Simulation summary

We ran PBEsol on Pt₃IrSi₂ (Cm, monoclinic) (remark: doubtful: it relaxed to a cell whose proportions differ from the given one's by over 8%) and found that its formation energy is -0.75 eV per atom.
When ordered ZnSe₀.₅S₀.₅ (Cm, monoclinic) is calculated with PET-OMat-S (machine-learned potential), the formation energy is -0.76 eV per atom.
When Zr4Ti4SiGe3 (I4mm) is calculated with r2SCAN, the formation energy is -0.82 eV per atom.
We ran PET-OMat-S (machine-learned potential) on W₄C₃ (R3m, rhombohedral) and found that its formation energy is 0.13 eV per atom.